CCC adsorbed on Ru(0001)
functional: rev-vdW-DF2
remark: this method missed its lab check
formation energy (against CH4(g) and H2(g)): 4.31 eV

N on O's site in amorphous In-Ga-Zn oxide (In:Ga:Zn = 5:1:3), at an O site originally bonded to Zn at 1.99 Å, In at 2.05 Å, In at 2.09 Å, Fermi level at the conduction band minimum, against ½N2 and ½O2
functional: DD-PBE0
remark: a learned potential made the glass; not checked against measurements, and a related check on crystals missed; a single hole may be bound too weakly; one site in one model
formation energy (charge 0): 4.53 eV

interstitial H near the interface of SiO2 on Si(111), 2.0 Å into the amorphous SiO2 from interface 2, bonded to 1 O at charge +1, bonded to 1 H at charge -1, Fermi level at the VBM of Si, against H2 molecules
functional: HISS
remark: one site in one model; the defect moves or rebonds away from this site; not checked against measurements
formation energy (charge 0): 1.34 eV
formation energy (charge -1): 2.68 eV

SiIOCH(CH2N(CH3)2)(CH3) adsorbed on Ni-terminated δ-Ni2Si(100) (axes b < a < c)
functional: RPBE//rev-vdW-DF2
remark: the same calculation in rev-vdW-DF2 missed its lab check
formation energy (against CH4(g), NH3(g), H2O(g), SiH4(g), HI(g) and H2(g)): 3.41 eV

acetylacetonate species AlH(acac) adsorbed on the (111) face of nickel, acac: acetylacetonate
functional: optB88-vdW//rev-vdW-DF2
remark: the same calculation in rev-vdW-DF2 missed its lab check
formation energy (against Al(s), CH4(g), H2O(g) and H2(g)): 1.44 eV

CHNC(CH3)NCH on the Al/Co-terminated (110) surface of CoAl
functional: rev-vdW-DF2
remark: this method missed its lab check
formation energy (against CH4(g), NH3(g) and H2(g)): 4.43 eV

CHCO adsorbed on the Rh(111) surface
functional: r2SCAN+rVV10//rev-vdW-DF2
remark: the same calculation in rev-vdW-DF2 missed its lab check; the slab's lower magnetic state isn't used
formation energy (against CH4(g), H2O(g) and H2(g)): 2.70 eV

interstitial O in amorphous In-Ga-Zn oxide (In:Ga:Zn = 2:1:2), at a site where it rests at charge 0 as a peroxide ion, with O bonded to Zn at 2.10 Å, In at 2.20 Å, In at 2.21 Å, and O bonded to In at 2.28 Å, In at 2.41 Å, In at 2.51 Å, Fermi level at the conduction band minimum, against ½O2
functional: HSE06 (relaxed in HSE06)
remark: a learned potential made the glass; not checked against measurements, and a related check on crystals missed; one site in one model
formation energy (charge 0): 0.93 eV
formation energy (charge -1): 0.40 eV
formation energy (charge -2): -0.90 eV

N on O's site in amorphous In-Ga oxide (In:Ga = 2:1), at an O site originally bonded to Ga at 1.87 Å, Ga at 1.92 Å, In at 2.24 Å, Fermi level at the conduction band minimum, against ½N2 and ½O2
functional: DFT-HSE06
remark: a learned potential made the glass; not checked against measurements, and a related check on crystals missed; a single hole may be bound too weakly; one site in one model; may include the glass's own relaxation
formation energy (charge 0): 4.89 eV

CH3N(CH)CH on the Al/Rh-terminated (110) surface of RhAl
functional: optB88-vdW//rev-vdW-DF2
remark: the same calculation in rev-vdW-DF2 missed its lab check
formation energy (against CH4(g), NH3(g) and H2(g)): 3.85 eV

Cl on O's site in amorphous InGaZnO4 of low density (5.53 g/cm³), at an O site originally bonded to Zn at 2.07 Å, In at 2.09 Å, In at 2.15 Å, Zn at 2.17 Å, Fermi level at the conduction band minimum, against ½Cl2 and ½O2
functional: DFT-r2SCAN
remark: a learned potential made the glass; not checked against measurements; one site in one model; in a larger cell the conduction band may take its electrons
formation energy (charge -1): 2.59 eV

an interstitial O2 molecule in amorphous In-Ga-Zn oxide (In:Ga:Zn = 3:2:1), at a site beside a void where it rests at charge 0 as a triplet O2 molecule, with O bonded to no metal, and O bonded to In at 2.58 Å, Fermi level at the conduction band minimum, against O2 gas
functional: DFT-HSE06
remark: a learned potential made the glass; not checked against measurements, and a related check on crystals missed; without dispersion; one site in one model
formation energy (charge 0): 1.20 eV
formation energy (charge -1): 0.55 eV
formation energy (charge -2): 0.26 eV